{"compound": "orthorhombic Si1 Sn1", "space_group": "Fmmm, orthorhombic", "method": "DFT-PBE", "remark": "without LO-TO splitting", "highest-frequency Γ mode without LO–TO splitting [cm-1]": 399}
{"compound": "Sr2BiTaO6", "space_group": "P4/mmm", "method": "SevenNet-0 (machine-learned potential)", "remark": "without LO-TO splitting", "highest-frequency Γ mode without LO–TO splitting [cm-1]": 730}